* rhombohedral cobalt nickel silicide CoNiSi4 [R-3m, rhombohedral], neutral Si antisite on the Ni site, 24-atom cell, μi = μi(pure element): MACE-MPA-0 (machine-learned potential) formation enthalpy 2.97 eV
* orthorhombic SnSiGe2 [Pmm2, orthorhombic], neutral Si antisite on the Ge site (next to 2 Ge and 2 Si), 32-atom cell, μi = μi(pure element): WC (remark: doubtful: it includes the strain energy of another functional's geometry) formation enthalpy 0.02 eV
* gamma-GaSe [R3m], neutral Ga-on-Se antisite (site 1 of 2), under +2% of biaxial strain in the (0001) plane, 28-atom cell, Se-rich: revPBE+D3(BJ) (remark: doubtful: it includes the strain energy of another functional's geometry) formation enthalpy 4.05 eV
* orthorhombic W2SSe3 [Pmn21, orthorhombic], neutral S antisite on the W site (next to 6 Se), 24-atom cell, μi = μi(pure element): r2SCAN+D3(BJ) formation enthalpy 4.99 eV
* rhombohedral bismuth ruthenium oxide BiRuO3 [R3c, rhombohedral], neutral O-site vacancy, 30-atom cell, μi = μi(pure element): GGA-PBE (remark: doubtful: it includes the strain energy of another functional's geometry) formation enthalpy 2.54 eV
* monoclinic NaLiTaNbO6 [C2, monoclinic], neutral O-site vacancy (site 1 of 3), 30-atom cell, μi = μi(pure element): LDA (remark: doubtful: it includes the strain energy of another functional's geometry) formation enthalpy 6.43 eV
* Pt3PdSi4 [Pm], neutral H interstitial, 32-atom cell, from the pure elements: PET-MAD-S 1.6 (machine-learned potential) formation enthalpy 1.49 eV
* trigonal Cu6SeS5 [P3m1, trigonal], neutral Cu-site vacancy (site 6 of 6), 36-atom cell, μi = μi(pure element): r²SCAN formation enthalpy 0.97 eV
* trigonal Si3CGe2 [P3m1, trigonal], neutral Ge-site vacancy (site 2 of 2), 24-atom cell, μi = μi(pure element): RPBE (remark: doubtful: it includes the strain energy of another functional's geometry) formation enthalpy 0.83 eV
* rhombohedral FePO3 [R3m, rhombohedral], neutral P-site vacancy, 40-atom cell, μi = μi(pure element): GGA-PBEsol formation enthalpy 4.10 eV
* Ge3Si3N8 [Imm2], neutral N interstitial, 28-atom cell, from the pure elements: GGA-PBE formation enthalpy 4.59 eV
* Te [C2], neutral Te vacancy (site 2 of 2), under -2% of biaxial strain in the (11-20) plane, 24-atom cell, from the pure elements: PBE+D3(BJ) formation enthalpy 0.96 eV
* rock salt ScN, neutral C in an interstitial position, 54-atom host supercell, Sc-rich regime: GGA-PBEsol (remark: doubtful: it includes the strain energy of another functional's geometry) formation enthalpy 4.33 eV
* cuprite-type Au2O, neutral Au interstitial, 24-atom host supercell, Au-rich regime: SevenNet-0 (machine-learned potential) formation enthalpy 2.68 eV
* monoclinic osmium tin oxide Os3Sn15O14 [Cm, monoclinic], neutral Sn-site vacancy (site 5 of 11), 32-atom cell, μi = μi(pure element): SevenNet-0 (machine-learned potential) formation enthalpy 2.88 eV
* Ti2TaNbC4 [P2/m], neutral Ti vacancy (site 2 of 2), 32-atom cell, from the pure elements: GGA-PBE formation enthalpy 6.34 eV
* Ge2SbAsTe5 [P3m1], neutral Te vacancy (next to 3 As and 3 Ge), 36-atom cell, from the pure elements: LDA (remark: doubtful: it includes the strain energy of another functional's geometry) formation enthalpy 2.44 eV
* tetragonal hafnium tungsten oxide HfWO4 [P4/mmm, tetragonal], neutral Cu in an interstitial position, 24-atom cell, μi = μi(pure element): LDA (remark: doubtful: it includes the strain energy of another functional's geometry) formation enthalpy 3.76 eV
* Hf2CN [R-3m], neutral N vacancy, 28-atom cell, from the pure elements: GGA-PBEsol formation enthalpy 3.43 eV
* chalcopyrite AgInS2 [I-42d], neutral In vacancy, 32-atom cell, from the pure elements: GGA-PBEsol formation enthalpy 4.00 eV
* trigonal Ga2NP [P3m1, trigonal], neutral P antisite on the N site, (0001) biaxial strain ε = -4.5%, 36-atom cell, relative to the pure elements: GGA-PBE formation enthalpy 0.28 eV
* orthorhombic Al7GaP4As4 [Pmm2, orthorhombic], neutral As antisite on the P site (next to 4 Al), 32-atom cell, μi = μi(pure element): SevenNet-l3i5+D3(BJ) (machine-learned potential) formation enthalpy 0.29 eV
* Mo2S2SeTe [P3m1], neutral Se-on-Te antisite, 24-atom cell, from the pure elements: PBE+D3(BJ) formation enthalpy -0.84 eV
* rhombohedral In2Ga2PAs3 [R3m, rhombohedral], neutral H in an interstitial position, 32-atom cell, μi = μi(pure element): PET-OMat-S (machine-learned potential) formation enthalpy 0.95 eV